DFT results

When interstitial O atom in the vicinity of the a-HfO2/a-In2O3 interface (1.0 Å into the amorphous In2O3 from interface 1, bonded to 1 Hf + 2 In at charge +2, bonded to 2 Hf + 2 In at charge -2) is calculated with r2SCAN (remark: one site in one model; shallow levels aren't counted; the defect moves or rebonds away from this site; its depth differs with its charge), the stable charge state at the a-In2O3 VBM is 2 e and the stable charge state at the CBM of amorphous In2O3 is -2 e.